{"compound": "delafossite CuScO2", "space_group": "R-3m", "method": "DFT (PBEsol)", "density [g/cm³]": 4.65, "energy above competing phases [meV/atom]": 17}
{"compound": "tetragonal Ti₂Er₂O₅S₂", "space_group": "I4/mmm", "method": "r2SCAN meta-GGA", "density [g/cm³]": 5.96, "energy above competing phases [meV/atom]": -18}
{"compound": "PbSb2O6-type CaSb₂O₆", "method": "DFT (PBEsol)", "density [g/cm³]": 5.23, "energy above competing phases [meV/atom]": -85}
{"compound": "orthorhombic In₂MnF₆", "space_group": "Pnma", "method": "r2SCAN+U", "density [g/cm³]": 4.43, "energy above competing phases [meV/atom]": 28}
{"compound": "monoclinic Nb₃SBr₆Cl", "space_group": "Cm", "method": "r2SCAN+rVV10", "density [g/cm³]": 5.02, "energy above competing phases [meV/atom]": 0, "cohesive energy [eV/atom]": 4.32}
{"compound": "tetragonal MgNaSb", "space_group": "P4/nmm", "method": "r2SCAN meta-GGA", "density [g/cm³]": 3.41, "energy above competing phases [meV/atom]": -118, "cohesive energy [eV/atom]": 2.44}
{"compound": "marcasite-type OsTe₂", "method": "r2SCAN meta-GGA", "density [g/cm³]": 10.61, "energy above competing phases [meV/atom]": -146, "cohesive energy [eV/atom]": 4.37}
{"compound": "CaCu6Ge2", "space_group": "R-3m", "method": "r2SCAN meta-GGA", "density [g/cm³]": 6.71, "energy above competing phases [meV/atom]": 128, "cohesive energy [eV/atom]": 3.79, "states at Fermi level [per eV per atom]": 0.40}
{"compound": "orthorhombic Ti₂ZrN₄", "space_group": "Cmcm", "method": "r2SCAN meta-GGA", "density [g/cm³]": 5.56, "energy above competing phases [meV/atom]": 12, "cohesive energy [eV/atom]": 6.61, "states at Fermi level [per eV per atom]": 0.06}
{"compound": "rhombohedral ordered ZnSe₀.₇₅S₀.₂₅", "space_group": "R3m", "method": "r2SCAN+rVV10", "density [g/cm³]": 5.09, "energy above competing phases [meV/atom]": 9, "cohesive energy [eV/atom]": 3.09}
{"compound": "orthorhombic CrCaO₃", "space_group": "Pnma", "method": "r2SCAN meta-GGA", "density [g/cm³]": 4.45, "energy above competing phases [meV/atom]": 32, "cohesive energy [eV/atom]": 5.49}
{"compound": "tetragonal MnNi₁₈O₂₀", "space_group": "I4/mmm", "method": "r2SCAN+U", "density [g/cm³]": 6.52, "energy above competing phases [meV/atom]": 6}
{"compound": "monoclinic Pd₂Y₅", "space_group": "C2/c", "method": "r2SCAN meta-GGA", "density [g/cm³]": 5.65, "energy above competing phases [meV/atom]": 11, "cohesive energy [eV/atom]": 4.66, "states at Fermi level [per eV per atom]": 1.17}
{"compound": "chalcopyrite AlAgSe₂", "method": "r2SCAN+rVV10", "density [g/cm³]": 5.01, "energy above competing phases [meV/atom]": -39, "cohesive energy [eV/atom]": 3.79, "measured": "density 5.07 g/cm³ (chalcopyrite, X-ray)"}
{"compound": "α-VSr₂O₄", "space_group": "I4/mmm", "method": "r2SCAN meta-GGA", "density [g/cm³]": 5.26, "energy above competing phases [meV/atom]": -8, "states at Fermi level [per eV per atom]": 0.25}
{"compound": "orthorhombic YGe₃", "space_group": "Cmcm", "method": "r2SCAN meta-GGA", "density [g/cm³]": 6.16, "energy above competing phases [meV/atom]": 43, "cohesive energy [eV/atom]": 4.41, "states at Fermi level [per eV per atom]": 0.30}
{"compound": "wurtzite-derived ZnSiN₂", "method": "r2SCAN+rVV10", "density [g/cm³]": 4.93, "energy above competing phases [meV/atom]": -213, "cohesive energy [eV/atom]": 5.04}
{"compound": "AgCu6VMo5O24", "space_group": "P1", "method": "r2SCAN+U", "density [g/cm³]": 4.52, "energy above competing phases [meV/atom]": 16}
{"compound": "monoclinic FeGe", "method": "r2SCAN meta-GGA", "density [g/cm³]": 7.52, "energy above competing phases [meV/atom]": 79, "cohesive energy [eV/atom]": 4.24, "states at Fermi level [per eV per atom]": 0.45}
{"compound": "trigonal Bi₂Sr₂S₅", "space_group": "P3̄m1", "method": "vdW-DF-cx", "density [g/cm³]": 5.31, "energy above competing phases [meV/atom]": 51}
{"compound": "Nb2Cr2C3", "space_group": "Cmcm", "method": "r2SCAN meta-GGA", "density [g/cm³]": 7.14, "energy above competing phases [meV/atom]": 183, "cohesive energy [eV/atom]": 6.29, "states at Fermi level [per eV per atom]": 0.38}
{"compound": "rhombohedral TaSe", "space_group": "R3̄m", "method": "r2SCAN+D4", "density [g/cm³]": 10.13, "energy above competing phases [meV/atom]": 61, "states at Fermi level [per eV per atom]": 0.34}
{"compound": "cubic Ca₃SbP", "space_group": "Pm3̄m", "method": "r2SCAN+rVV10", "density [g/cm³]": 2.95, "energy above competing phases [meV/atom]": 123, "cohesive energy [eV/atom]": 3.76}
{"compound": "Ca2Rh3Sb", "space_group": "R-3m", "method": "r2SCAN meta-GGA", "density [g/cm³]": 7.43, "energy above competing phases [meV/atom]": -5, "cohesive energy [eV/atom]": 4.53, "states at Fermi level [per eV per atom]": 0.52}
{"compound": "NaCl-type LaN", "method": "r2SCAN meta-GGA", "density [g/cm³]": 6.80, "energy above competing phases [meV/atom]": 12, "cohesive energy [eV/atom]": 5.88, "measured": "density 6.85 g/cm³, cohesive energy 289 kcal/mol (six-coordinate structure)"}
{"compound": "orthorhombic SnInCuS₄", "space_group": "Imma", "method": "r2SCAN meta-GGA", "density [g/cm³]": 4.85, "energy above competing phases [meV/atom]": -17, "cohesive energy [eV/atom]": 3.65, "measured": "SnInCuS4 (cubic, Fd-3m): density 4.86 g/cm³ (direct density measurement)"}
{"compound": "monoclinic Al₂Ag₂Te₃Se", "space_group": "C2", "method": "r2SCAN+rVV10", "density [g/cm³]": 5.30, "energy above competing phases [meV/atom]": 15, "cohesive energy [eV/atom]": 3.47}
{"compound": "monoclinic Al₂PdSr₂", "space_group": "C2/c", "method": "r2SCAN meta-GGA", "density [g/cm³]": 4.11, "energy above competing phases [meV/atom]": 37, "cohesive energy [eV/atom]": 3.47, "states at Fermi level [per eV per atom]": 0.48}
{"compound": "monoclinic Sb₂AsSe₂", "space_group": "C2/m", "method": "r2SCAN+rVV10", "density [g/cm³]": 5.95, "energy above competing phases [meV/atom]": -4, "cohesive energy [eV/atom]": 3.01}
{"compound": "cubic Mn₂Y₂O₇", "space_group": "Fd3̄m", "method": "r2SCAN meta-GGA", "density [g/cm³]": 5.47, "energy above competing phases [meV/atom]": -79, "cohesive energy [eV/atom]": 6.08}
{"compound": "orthorhombic Fe₂LaSr₂O₇", "space_group": "Cmme", "method": "r2SCAN meta-GGA", "density [g/cm³]": 5.89, "energy above competing phases [meV/atom]": 5, "cohesive energy [eV/atom]": 5.69, "states at Fermi level [per eV per atom]": 0.14}
{"compound": "orthorhombic ZnBa₂As₂", "space_group": "Ibam", "method": "r2SCAN+rVV10", "density [g/cm³]": 5.39, "energy above competing phases [meV/atom]": -57, "cohesive energy [eV/atom]": 3.62}